DFT results

m-HfO2, pair made of sulfur substituting for oxygen and a vacancy on the oxygen sublattice, on the O site with 3 Hf neighbours at a mean 2.08 Å and the O site with 3 Hf neighbours at a mean 2.08 Å, net spin 0 μB at charge +2 and 1 μB at charge +1, in a metastable form at charge +1 / DD-r2SCAN + one-dimensional multiphonon theory with HSE06 coupling (remark: it has rearranged away from the named sites; from an extrapolated curve; depends on where the coupling is taken; such values missed their lab check badly, and real capture can be far faster) / σn (direct multiphonon, 300 K, q = +2): 2.2e-15 cm²
4H-CSi in P63mc, pair made of sulfur substituting for carbon and a vacancy on the silicon sublattice, on the hexagonal site of C and the quasi-cubic site of Si, net spin 1 μB at charge -1 and 0 μB at charge -2 / r2SCAN + one-dimensional multiphonon theory with HSE06 coupling (remark: the carrier changes its orbital on the way; such values missed their lab check badly, and real capture can be far faster) / σn (direct multiphonon, 300 K, q = -1): 1.3e-18 cm²
GaInO4Zn in P2/m, pair made of lithium substituting for zinc and nitrogen substituting for oxygen, with its cations ordered, on the O site with 2 Ga + 2 Zn neighbours at a mean 2.03 Å, net spin 0 μB at charge 0 and 1 μB at charge -1, in a metastable form at charge 0 / HISS + one-dimensional multiphonon theory with HSE06 coupling (remark: one charge is never the lowest (negative U); a lower electronic state was found; other routes probably dominate; near or past the s-wave limit, so it only shows fast capture; such values missed their lab check badly, and real capture can be far faster) / hole capture cross section by direct multiphonon emission at 300 K for the defect in charge state -1: 2.4e-14 cm²
wurtzite GaN in P63mc, O on N's site next to interstitial H, net spin 1 μB at charge +1 and 0 μB at charge 0, in a metastable form at charge +1 / r2SCAN + one-dimensional multiphonon theory with HSE06 coupling (remark: one charge is never the lowest (negative U); the pair isn't bound at some charges; such values missed their lab check badly, and real capture can be far faster) / hole capture cross section by direct multiphonon emission at 300 K for the defect in charge state 0: 6.2e-15 cm²
diamond cubic Si in Fd-3m, Pt on Si's site next to interstitial C, net spin 1 μB at charge +1 and 0 μB at charge 0, in a metastable form at charge +1 / HISS + one-dimensional multiphonon theory with HSE06 coupling (remark: the same atoms are lower as another defect; the spin is unsure; from an extrapolated curve; such values missed their lab check badly, and real capture can be far faster) / hole capture cross section by direct multiphonon emission at 300 K for the defect in charge state 0: 2.5e-14 cm²
beta-Ga2O3 in C2/m, pair made of lithium substituting for gallium and a vacancy on the oxygen sublattice, on the O site with 3 Ga neighbours at a mean 1.91 Å and the Ga site with 6 O neighbours at a mean 2.00 Å, net spin 1 μB at charge -1 and 0 μB at charge -2, in a metastable form at charge -2 / HISS + one-dimensional multiphonon theory with HSE06 coupling (remark: one charge is never the lowest (negative U); one vibration describes it poorly; such values missed their lab check badly, and real capture can be far faster) / σn (direct multiphonon, 300 K, q = -1): 2.7e-15 cm²
alpha-quartz O2Si, pair made of carbon substituting for oxygen and an interstitial copper atom, net spin 2 μB at charge +1 and 1 μB at charge 0 / r2SCAN + one-dimensional multiphonon theory with HSE06 coupling (remark: the spin is unsure; one vibration describes it poorly; such values missed their lab check badly, and real capture can be far faster) / hole capture cross section by direct multiphonon emission at 300 K for the defect in charge state 0: 2.2e-19 cm²
rutile O2Ti in P42/mnm, chromium substituting for titanium, net spin 2 μB at charge 0 and 3 μB at charge -1 / HSE06 + one-dimensional multiphonon theory (remark: depends on the cell's size; depends on where the coupling is taken; such values missed their lab check badly, and real capture can be far faster) / σn (direct multiphonon, 300 K, q = 0): 3.1e-19 cm² / σn (direct multiphonon, 150 K, q = 0): 7.1e-20 cm² / σn (direct multiphonon, 450 K, q = 0): 1.2e-18 cm² / Cn (300 K, direct multiphonon capture, defect charge q = 0 before capture): 3.8e-12 cm³/s / activation energy of the electron capture cross-section near 300 K, charge state 0: 0.08 eV